DFT results

Q: What does r²SCAN+D3(BJ) give for TiSnTaS6 [P3m1, No. 156] (biaxially strained by +2% in the (0001) plane)?
A: The unit-cell parameter a is 3.551 angstrom, the cell parameter along the c axis is 17.34 angstrom, the mass density is 4.733 g cm⁻³, the average nearest-neighbor distance is 2.498 angstrom, the minimum first-shell coordination distance d_min of S is 2.452 angstrom and the maximum first-shell S–neighbour separation r_max is 2.542 angstrom.

Q: What does SCAN give for GeHgTe2 [R-3m, No. 166]?
A: The electronic density of states near the Fermi level (within about 0.2 eV) is 0.376 states/eV per atom and the Fermi velocity averaged over the Fermi surface is 9.391 10⁵ m/s.

Q: What does PET-OMat-S (machine-learned potential) give for ZrIn8 [I4/mmm, No. 139] (remark: without LO-TO splitting)?
A: The ω_max(Γ) is 121 cm⁻¹.

Q: What does PET-OMat-S (machine-learned potential) give for KMgP [P4/nmm, No. 129]?
A: The C44 is 15.31 GPa, the polycrystalline Poisson's ratio ν (Hill average) is 0.219, the longitudinal wave velocity of the polycrystalline aggregate is 5.248 km/s, the transverse acoustic velocity vT in polycrystalline form is 3.147 km/s and the Debye temperature from elastic constants is 352.6 K.

Q: What does DFT (r2SCAN) give for ZrGeSiO6 [P2, No. 3]?
A: The average electron effective mass is 0.69 m0.

Q: What does DFT (LDA) give for Ti4CN [I-4m2, No. 119] (uniaxial [100] strain of +1%)?
A: The electronic density of states near the Fermi level (within about 0.2 eV) is 0.526 states/eV per atom, the total energy per atom referenced to zero strain is 1.514 meV per atom and the uniaxial tensile stress (negative in compression) is 3.753 GPa.

Task: estimate the DFT (r2SCAN) result for Gd2CoTiO6 [Fm-3m, No. 225].
Answer: DOS at the Fermi level 0.479 states/eV per atom, spin polarization ratio near the Fermi energy -13.37 % and maximum site-projected spin moment 6.877 μB

Task: estimate the HSE06+D3(BJ) result for Hg6S5Se [P-4m2, No. 115] (in the unit cell of Cd6S5Se).
Answer: calculated lowest direct band-gap energy E_dir 0.341 eV

Q: What does mBJ give for Sn3Si2GeO12 [P1, No. 1]?
A: The average electron effective mass is 0.68 m0.

Task: estimate the DFT (r2SCAN) result for Pd5B [I4/mmm, No. 139].
Answer: electronic density of states near the Fermi level (within about 0.2 eV) 0.672 states/eV per atom

Q: What does hybrid DFT (HSE06) give for Cu2PbGeS4 [I-4, No. 82] (biaxially strained by -2.4% in the (001) plane)?
A: The calculated band-gap energy is 1.41 eV.
When unstrained Cu2PbGeS4 (trigonal) is measured, the band gap is 1.55 eV.

Task: estimate the DFT (r2SCAN) result for Zn6Te5O [P31m, No. 157].
Answer: mh* (harmonic average over directions) 0.250 m0